| crystal | symmetry | case | observed | method | remark | result |
|---|---|---|---|---|---|---|
| NbIr2BiS8 | - | neutral Ir vacancy (V_Ir) (site 2 of 2) in a sheet, 36-atom supercell, elemental reference states | - | DFT (LDA) | doubtful: it includes the strain energy of another functional's geometry | defect formation enthalpy ΔHf 4.08 eV |
| 3C-germanium carbide | - | neutral C vacancy (V_C), calculated in a cell of 32 atoms | - | DFT-r2SCAN | doubtful | total spin moment ms of the cell 2.001 Bohr magnetons |
| CdI2-type MgBr2 | P-3m1 | under -0.5% of biaxial strain in the (0001) plane | unstrained MgBr2 (CdI2 type, P-3m1): a = 3.81, c = 6.26 Å | PBE+D3(BJ) | - | lattice parameter a 3.795 Å; lattice parameter c 6.290 Å |
| Al5PSb3As | Cm | - | - | DFT-PBEsol | - | mean nearest-neighbour (NN) distance of arsenic for a coordination number of 4 2.486 Å; mean nearest-neighbour (NN) distance of antimony for a coordination number of 4 2.649 Å |
| trigonal Sn2CuCo (11-20) surface | P-3m1 | film thickness 4.0 Å | - | DFT-r2SCAN | - | work function φ 4.62 eV |
| tetragonal lithium indium oxide (LiInO2) | P4/nmm | neutral antisite Li on the In sublattice (Li_In), biaxially strained by +1.5% in the (001) plane (ordered-cell indices), supercell of 32 atoms | - | PBE+D3(BJ) | - | mean outward displacement of first-shell atoms from the defect site -0.020 Å; largest atomic shift in the host crystal 0.131 Å |
| monoclinic BiSbSeTe2 | C2/m | sheet, N = 2 layers | - | DFT-HSE06 | - | E_vac − E_CBM 4.43 eV |
| monoclinic Co3LiO6 | C2/m | neutral Co vacancy (V_Co) (site 1 of 2), calculated in a cell of 30 atoms | - | DFT-PBEsol | - | total spin moment ms of the cell 8.999 Bohr magnetons; maximum local spin moment 0.833 Bohr magnetons |
| monoclinic ScInO3 (100) surface | C2/m | film thickness 17.2 Å | - | DFT-PBEsol | - | ionisation energy 6.20 eV |
| triclinic Al3Ga2InAs2P4 | P1 | - | - | DFT-PBEsol | - | lattice parameter a 6.831 Å; lattice parameter b 6.851 Å; lattice parameter c 6.853 Å |
| monoclinic PtHfSSe3 | Cm | - | - | PBE+D3(BJ) | - | E_f -0.86 eV atom⁻¹ |
| rhombohedral HfLi8O6 | R-3 | - | - | HSE06@PBE | - | calculated largest Eg near the Fermi energy 7.359 eV; calculated energy gap between occupied and unoccupied states 7.359 eV |